Simulation summary

SrCa2Mg6Sb6 (space group P-31m) was studied in sX-LDA (remark: doubtful: it includes the strain energy of another functional's geometry), where its excess enthalpy over a mechanical mixture of P-3m1 CaMg2Sb2 and P-3m1 SrMg2Sb2 equals 3.262 meV per atom.